{"formula": "orthorhombic VCrB4", "sg": "No. 51", "case": "cell parameters taken from VWB4", "xc": "r²SCAN", "net magnetic moment μ [μ_B/atom]": 0.41}
{"formula": "Ba2FeF6", "sg": "I4/mmm", "case": "spins alternating (110) planes", "xc": "r²SCAN", "net magnetic moment μ [μ_B/atom]": 0.00}
{"formula": "rhombohedral Ir4Co", "sg": "No. 166", "xc": "r²SCAN", "net magnetic moment μ [μ_B/atom]": 0.43}
{"formula": "hexagonal PtCoAl", "sg": "No. 194", "xc": "r²SCAN", "net magnetic moment μ [μ_B/atom]": 0.41}
{"formula": "MnCuCo4Sn2", "sg": "P4/mmm", "case": "+0.75% biaxial strain in the (001) plane", "xc": "LDA", "net magnetic moment μ [μ_B/atom]": 0.61}
{"formula": "tetragonal Co2PdFe4", "sg": "No. 107", "case": "(110)-plane biaxial strain: +0.8%", "xc": "HSE06", "net magnetic moment μ [μ_B/atom]": 2.30}
{"formula": "trigonal Sr3MgFe2O9", "sg": "No. 164", "case": "(0001)-plane biaxial strain: -3%", "xc": "vdW-DF-C09", "net magnetic moment μ [μ_B/atom]": 0.00}
{"formula": "HfV2In", "sg": "P4/mmm", "case": "on the lattice of HfZr2In", "xc": "r²SCAN", "net magnetic moment μ [μ_B/atom]": 1.22}